First-principles data

According to r²SCAN, La₂ScZn₃Ga₄ (space group P4̄m2) has an elastic modulus c11 of 124 GPa, an elastic modulus c12 of 46.7 GPa, an elastic modulus c13 of 53.2 GPa, an elastic modulus c33 of 116 GPa, an elastic modulus c44 of 49.3 GPa and an elastic modulus c66 of 50.1 GPa.
At the r²SCAN level, LaGaN (space group Cmcm) shows an elastic modulus c11 of 126 GPa, an elastic modulus c12 of 46.0 GPa, an elastic modulus c13 of 51.0 GPa, an elastic modulus c22 of 272 GPa, an elastic modulus c23 of 81.8 GPa and an elastic modulus c33 of 209 GPa.